Computed values

formula & symmetry & functional & density of states within about 0.4 eV of the Fermi energy [states/eV per atom] \\
\hline
CuAl2-type Ta$_2$Ni & No. 140 & AM05 & 0.920 \\